DFT results

formula; space group; case; method; remark; result
gaseous SbMe(SMe); -; name: (methanethiolato)(methyl)antimony; ωB97M-V//ωB97X-D3(BJ); not checked against measurements; adiabatic electron affinity 1.30 eV
zinc blende gallium(III) phosphide; F-43m; gallium–phosphorus divacancy (VGa–VP), charge -1, spin 1/2, about Cs symmetry, nucleus: Ga with 4 P at 2.36 to 2.39 Å, 6.78 Å from the atom with the most spin; PBEsol on HSE06 geometries; this charge is never the stable one; spin-up minus spin-down electron count in the atom's Voronoi cell 0.007 electrons
amorphous InGaZnO4 (cooled at 3 K/ps); -; "O atom (bonded to 1 In, 1 Ga and 2 Zn; 2.90 Å from the defect) at an O vacancy holding one H (charge +1; as H on metal; the missing O was bonded to 3 Ga; nearest metals Ga at 1.6 Å, Ga at 2.1 Å, Ga at 2.7 Å, Ga at 2.8 Å and In at 3.3 Å)"; r2SCAN meta-GGA; "such values missed their lab check; a learned potential made the glass; includes a lasting rearrangement of the glass"; "nuclear quadrupole coupling constant C_Q of ¹⁷O -2.64 MHz; quadrupole asymmetry parameter η 0.43"
Co(0001) (clean surface); -; "C atom (bonded to H and 2 C, and to Co of the surface; one of 3 alike) of intact adsorbed benzene, coverage 1.19 per nm²"; RPBE ΔSCF on r2SCAN+rVV10 geometries; not checked against measurements; core-level C 1s binding-energy shift (relative to C bonded to H and 2 C in gaseous C6H6, after adding the adsorbate-free surface's work function) -1.19 eV
H + Ir system (two neutral atoms in free space); -; lowest electronic state found, classical scattering by the repulsive part of the potential, by centre-of-mass energy; scalar-relativistic ωB97M-V; not checked against measurements; "momentum transfer cross-section σmt at a collision energy of 100 eV 1.17 Å²; momentum transfer cross-section σmt at a collision energy of 300 eV 0.591 Å²; momentum transfer cross-section σmt at a collision energy of 1000 eV 0.231 Å²; momentum transfer cross-section σmt at a collision energy of 3000 eV 0.0854 Å²"
molybdenum adatom on copper (110); -; -; r2SCAN+rVV10; "this method missed its lab check on barriers; the adatom is metastable, as it's lower once it enters or rearranges the surface; functionals disagree on its spin"; "hopping diffusion barrier E_hop along the lowest-barrier direction 0.151 eV; ΔE_hop, second easiest direction 1.277 eV; Ea (exchange mechanism, adatom with surface atom) 0.234 eV"
chlorinated m-HfO2(-111) with 9.2 Cl/nm²; -; reaction Hf(hfac)3* + Cl* → Hf vacancy + HfCl(hfac)3(g) at a top Hf atom (originally bonded to 4 O and 3 Cl), 1.31 nm² cell; r2SCAN+rVV10; "not checked against measurements; a state may be metastable; crowded by its periodic images; includes the strain of a crowded layer; may include a rearrangement of the surface"; etch product desorption energy 1.96 eV
polar o-phase of ZrO2 (space group Pca2_1) doped with Nb at 12.5% of cation sites and charge-balanced by vacancies on 3.12% of cation sites; -; stress-free, one quasi-random Zr27Nb4O64 cell, uniform polarization reversal through the tetragonal structure; DFT-LDA; "the same calculation in r2SCAN+rVV10 missed its lab check; the tetragonal structure is distorted; real films switch at far lower fields"; "intrinsic Ec from the steepest slope of the path (forward) 9.8 MV/cm; theoretical intrinsic coercivity from the steepest slope of the polarization-reversal path, backward 9.5 MV/cm"
gas-phase reaction AsH2Ph → AsH + C6H6; -; -; PBE0-D3(BJ); -; "magnitude of the imaginary frequency at the transition state 293 cm⁻¹; TS As-H bond distance (cleaving bond) 1.982 Å; TS As-C bond distance (cleaving bond) 2.287 Å; interatomic distance between carbon and hydrogen in the transition state, for the bond that forms 1.127 Å"
beta-silicon nitride; -; Ge atom occupying a Si lattice site (GeSi), net spin 1 μB at charge -1 and 0 μB at charge -2; r2SCAN meta-GGA; "one charge is never the lowest (negative U); it has rearranged away from the named sites"; "generalized coordinate change ΔQ, charge states -1/-2 13.95 amu^½ Å; maximum ionic displacement between the -1 and -2 charge states 1.58 Å"
gas-phase dissociative attachment (e + CrO2Cl(NH2) → NH2 + CrO2Cl⁻); -; -; CCSD(T)//ωB97X-D3(BJ); "not checked against measurements; some of this molecule's thresholds have a large triples correction"; 0 K thermochemical threshold energy -0.02 eV
amorphous In2O3; -; "In atom (bonded to 5 O; 3.98 Å from the defect) at interstitial H (charge +1; as a hydroxyl; nearest metals In at 2.6 Å, In at 2.8 Å, In at 2.9 Å, In at 3.2 Å and In at 3.3 Å)"; LAK on r2SCAN geometries; "such values missed their lab check, which had only other elements; a learned potential made the glass"; C_Q (e²qQ/h) of ¹¹⁵In 260 MHz